DFT results

Within r2SCAN meta-GGA, K2NaAlO3 (Cmme) (at 300 K) is found to have a κL along a of 5.5 W m-1 K-1, a lattice thermal conductivity along the b axis of 2.8 W m-1 K-1 and a lattice thermal conductivity along [001] of 2.8 W m-1 K-1.
Within r2SCAN meta-GGA, the Hf 4f core level of Hf5Al3 (P63/mcm, no. 193) (reference: hafnium, in space group 194) is found to have a binding energy relative to the Fermi level of 13.92 eV, a core-level binding energy shift of -0.28 eV, an initial-state shift of -0.26 eV and a screening contribution to the core-level shift of -0.02 eV.
Free carriers (electrons) in GaAl2Sb3 (Cc, no. 9) was studied in HSE06 + SOC, where its Seebeck coefficient S at T = 900 K and doping concentration 1e+18 cm⁻³ equals -693 μV/K, its Seebeck coefficient S at T = 900 K and doping concentration 1e+19 cm⁻³ equals -495 μV/K, its Seebeck coefficient S at T = 900 K and doping concentration 1e+20 cm⁻³ equals -300 μV/K and its Seebeck coefficient S at T = 900 K and doping concentration 1e+21 cm⁻³ equals -125 μV/K.
Holes in SrZrSi3O9 (P-6c2, no. 188) was studied in HSE06 + SOC, where its Seebeck coefficient S at T = 600 K and doping concentration 1e+18 cm⁻³ equals 764 μV/K, its Seebeck coefficient S at T = 600 K and doping concentration 1e+19 cm⁻³ equals 566 μV/K, its Seebeck coefficient S at T = 600 K and doping concentration 1e+20 cm⁻³ equals 368 μV/K and its Seebeck coefficient S at T = 600 K and doping concentration 1e+21 cm⁻³ equals 172 μV/K.
Rb2ZrAs2S6 (P-3, no. 147) (evaluated at temperature T = 300 K) was studied in r2SCAN+rVV10, where its wavenumber below which modes carry 50% of the heat in a polycrystal with 100 nm grains equals 41 1/cm and its wavenumber below which modes carry 90% of the heat in a polycrystal with 100 nm grains equals 127 1/cm.
Ti4BN2 (Cmcm, no. 63) was studied in r2SCAN meta-GGA, where its maximum phonon energy equals 77 meV.
Within r2SCAN meta-GGA, AgZnScF6 (P-31c, no. 163) is found to have an Ag RMS displacement per axis at 0 K of 0.049 Å, a Zn RMS displacement per axis at 0 K of 0.048 Å, a Sc RMS displacement per axis at 0 K of 0.049 Å and a F RMS displacement per axis at 0 K of 0.070 Å.
Within r2SCAN+rVV10, 2H-molybdenum diselenide (P63/mmc, no. 194) (evaluated at temperature T = 600 K) is found to have a cubic force at classical thermal amplitudes (% of harmonic) of 18, a four-phonon share of heat-carrying phonon scattering in per cent of 6 and a percentage contribution of tunneling to thermal conductivity of 0.00.
Within r2SCAN + SOC, free carriers (electrons) in La3CuSiSe7 (P63, no. 173) is found to have a Seebeck coefficient S at T = 600 K and doping concentration 1e+18 cm⁻³ of -597 μV/K, a Seebeck coefficient S at T = 600 K and doping concentration 1e+19 cm⁻³ of -399 μV/K, a Seebeck coefficient S at T = 600 K and doping concentration 1e+20 cm⁻³ of -205 μV/K and a Seebeck coefficient S at T = 600 K and doping concentration 1e+21 cm⁻³ of -33 μV/K.
Within r2SCAN meta-GGA, NaLaTiO4 (P4/nmm) is found to have a computed lowest direct bandgap of 3.13 eV.
Within r2SCAN meta-GGA, pyrite-type MgSe2 (Pa-3, no. 205) is found to have a pressure coefficient of the highest-frequency mode of 2.5 cm-1/GPa, a mode gamma of the highest-energy phonon of 0.50, a lowest mode Grüneisen parameter γi, excluding modes below 50 cm-1 of 0.2 and a bulk modulus (K) of 55 GPa.
Free carriers (electrons) in Zn4(P2S6)3 (C2/m, no. 12) was studied in HSE06 + SOC, where its Seebeck coefficient S at T = 600 K and doping concentration 1e+18 cm⁻³ equals -666 μV/K, its Seebeck coefficient S at T = 600 K and doping concentration 1e+19 cm⁻³ equals -468 μV/K, its Seebeck coefficient S at T = 600 K and doping concentration 1e+20 cm⁻³ equals -268 μV/K and its Seebeck coefficient S at T = 600 K and doping concentration 1e+21 cm⁻³ equals -56 μV/K.
Within r2SCAN+U, Ba3Ta2MoO9 (P-3m1, no. 164) (evaluated at temperature T = 600 K) (remark: metallic, and in good metals electrons carry most of the heat; the lattice part leaves out scattering by electrons, so may be too high) is found to have a κL along a of 4.2 W m-1 K-1, a lattice thermal conductivity along the b axis of 4.2 W m-1 K-1 and a lattice thermal conductivity along [001] of 4.2 W m-1 K-1.
Within r2SCAN+rVV10, Cs2Au2SnS4 (Fddd) (at 300 K) is found to have a median speed of the phonons responsible for heat conduction along the easiest heat-flow direction of 0.87 km s⁻¹ and a median phonon scattering time for heat-carrying modes in the direction of best heat conduction of 7.3 ps.
Within r2SCAN meta-GGA, BiMg2IrO8 (Cmmm) is found to have an average phonon frequency of 380 1/cm, a Debye temperature from the mean phonon frequency of 729 K, a largest gap in the vibrational density of states (VDOS) of 36 1/cm, a zero-point energy of 70.7 meV per atom and a mass-specific isochoric heat capacity at 298 K of 0.385 J g⁻¹ K⁻¹.
Within r2SCAN meta-GGA, TlCu3S2 (C2/m) (remark: has imaginary modes) is found to have an electronic contribution to the dielectric constant of 11.5, a refractive index n of 3.39, a n_max − n_min of 0.216, a sub-gap reflectivity R of 0.296, an αe of 20.0 Å³ per formula unit and a largest ωLO among the polar modes of 316 1/cm.